Calculated properties

WC-type MoN (P-6m2) by DFT (r2SCAN) -> K_0 371 GPa [measured: MoN (δ, hexagonal): bulk modulus 345 GPa]
Be4HgTeSe3 (#156) by DFT (r2SCAN) -> mean atomic volume 20 Å³ per atom
SnP2S6 (R3) by r2SCAN+rVV10 -> total magnetic moment per atom 0.0 Bohr magnetons per atom
Ga8Te7Se5 (#6) by DD-r2SCANH with spin-orbit coupling -> calculated band-gap energy 1.9 eV
Zr4N4SCl2 (R-3m) by r2SCAN+D4 -> calculated density 4.90 g cm⁻³
V2SiO4 (Pmma) by r2SCAN+U (remark: without scattering by spins) -> κ_ph,a (300 K, r2SCAN+U BTE) 28.77 W/mK, lattice contribution to the thermal conductivity along b at room temperature (Peierls–Boltzmann equation, r2SCAN with a Hubbard U correction) 38.26 W/mK, κ_ph ∥ c (300 K, BTE, r2SCAN with Hubbard U) 18.13 W/mK, lattice thermal conductivity along the most conductive direction at room temperature (BTE, r2SCAN+U) 38.26 W/mK, average lattice thermal conductivity of the isotopically pure crystal at room temperature (BTE, r2SCAN+U) 28.50 W/mK
Mn3Fe4Co8Ge (manganese iron cobalt germanide) (#221) by DFT (r2SCAN) -> shear modulus G 121 GPa, Young's modulus E 304 GPa
Sr2PrY2As4Br (R-3m) by r2SCAN+rVV10 -> mean atomic volume 28 Å³ per atom
YGe4 (yttrium germanide) (#65) by DFT (r2SCAN) -> avg. imaginary dielectric constant from band-to-band transitions (800–2500 nm) 51.2, spectrally averaged (700–1350 nm) volume-normalised absorption of a small nanosphere in water 2.6 μm² per μm³, spectrally averaged (400–700 nm) volume-normalised absorption of a small nanosphere in water 10.3 μm² per μm³
Ta8MoGa2Sn intermetallic (#131), (112) face by DFT (r2SCAN) -> surface energy γ 2.1 J m⁻²
MoSBr (#216) by DFT (r2SCAN) -> K_0 58 GPa
Ni(ClO4)2 (nickel perchlorate) (#205) by r2SCAN+U -> mean atomic volume 11 Å³ per atom